Simulation summary

According to r2SCAN, Ca2MoRe2O12 (C2/c) has a formation energy of -2.3 eV/atom.
According to r2SCAN, tantalum iron antimonide (Ta$_9$Fe$_{11}$Sb$_{10}$) (P$\bar{4}$m2) (remark: the magnetic order is undecided) has a net magnetic moment of 0.1 μB/atom.